Calculated properties

[r2SCAN] stannous fluoride (P42/mnm): calculated E_P at the smallest direct gap = 2.97 eV
[r2SCAN+D4] Bi2 Po2 Se1 (R-3m): atomic volume = 34 Å3/atom
[r2SCAN+rVV10] Al2 P4 Si1 Zn1 (Pmn21): lowest optical phonon frequency ω_opt(Γ) = 87 cm-1, highest zone-centre vibrational frequency including the LO shift = 517 cm-1
[r2SCAN] Au2 Be1 Sn1 (P4/mmm): calculated band gap = 0.0 eV
[HSE06] niobium oxide dichloride (Fddd): calculated band gap = 1.8 eV
[r2SCAN] As1 B1 F6 (R-3): formation energy per atom = -2.1 eV atom⁻¹
[HSE06] Na1 Nb1 S2 (R3m): calculated band gap = 1.1 eV
[G0W0@r2SCAN] cubic BaSnO3 (Pm-3m): calculated minimum direct gap minus fundamental gap from G0W0, excluding exciton binding = 0.46 eV
[r2SCAN] Li1 Mo1 O3 (Pnma): formation energy per atom = -2.2 eV atom⁻¹
[r2SCAN+rVV10] H1 Sc1 Si1 (Cmcm): flat-surface absorptance averaged over the solar spectrum = 45 %, plasmonic quality factor −ε_1/ε_2 at 633 nm = 0.00, reflectivity R(λ = 633 nm) = 53 %, reflectance contrast between polarisations at 633 nm = 8 points
[Slack's formula on r2SCAN's elastic constants] Br5 La1 Sr1 (P21/c): Slack-model lattice thermal conductivity κ_L at 300 K = 0.5 W m⁻¹ K⁻¹
[r2SCAN] Ag1 Br5 La2 Se1 (Pm): atomic volume = 28 Å3/atom
[r2SCAN+rVV10] Ga2 Ge1 S4 (P-3m1): atomic volume = 21 Å3/atom
[r2SCAN] tantalum dioxyfluoride (Cc): magnetic moment = 0.0 μ_B/atom
[r2SCAN+U] potassium tetrafluoronickelate(II) (I4/mmm): shear elastic modulus = 27 GPa, elastic modulus (E) = 69 GPa
[r2SCAN+rVV10] Ba1 Bi1 Mg2 Sn1 (P4/nmm), wavelength: 633, thickness: 10: plasma energy (minimum over polarisation directions) = 0.45 eV, E_p,mid/E_p,max of the three principal plasma energies = 1, reflectivity R(λ = 633 nm) = 47 %, plasmonic quality factor −ε_1/ε_2 at 633 nm = 0.00, perceptual lightness L* = 76, CIE a* = -2